Computed values

[BLYP] Si4TaW (space group No. 12), B_i⁰ defect, 36 atoms per supercell: density of states within about 0.4 eV of the Fermi level = 0.215 states/eV per atom
[optB88-vdW] NiTe (100) (space group No. 87), thickness t = 13.6 Å: work function = 4.36 eV
[HSE06] In2MgSr3 (space group No. 123) (remark: doubtful): density of states within about 0.2 eV of the Fermi level = 0.607 states/eV per atom
[CAM-B3LYP] chalcopyrite As2CdGe, Cr_Ge defect, 25% Cr substitution: net spin moment of the cell = 2 μB, largest spin moment on one atom = 2.995 μB
[LDA] Mg3PtSi2Y3 (10-10) (space group No. 189), thickness t = 12.4 Å: theoretical band gap = 0.00 eV
[DD-r²SCANH] Cs5HBr4 (space group Fmmm), Cl substituting for Br (site 2 of 2), 1 in 12 (remark: doubtful: the cells may differ in a second way, such as a distortion that only some of them made, so their differences needn't come from the stated change): theoretical widest gap near the Fermi level = 5.388 eV, theoretical gap between filled and empty levels = 5.388 eV
[r²SCAN] CuTe2Ti6, (10-10)-oriented slab, ca. 12 Å thick, in the ordered crystal's own setting (remark: doubtful: the cells may be in different spin or electronic states, so their differences needn't come from the stated change): work function = 3.75 eV
[r²SCAN] Si3Zr5 (space group No. 69), W_Zr defect (14-fold site), 1 of 20 replaced: density of states within about 0.4 eV of the Fermi level = 0.848 states/eV per atom
[PBEsol] CdS4Te2Zn5 (space group No. 156), As_S defect (site 4 of 4), 1 of 16 replaced: substitution energy = 2.10 eV
[r²SCAN+SOC] Hf2Si2TaZr (space group No. 42), W_Hf defect, 1 of 12 replaced (remark: doubtful: it includes the strain energy of another functional's geometry): substitution energy = 1.24 eV
[r²SCAN] AlZrTaO6 (space group P42nm), (100) surface, 7.0 Å film: ionization energy = 7.84 eV
[r²SCAN] GeSb4Zn3 (space group No. 121), V_Zn⁰ defect (site 2 of 2), 32 atoms per supercell: density of states within about 0.4 eV of the Fermi level = 0.407 states/eV per atom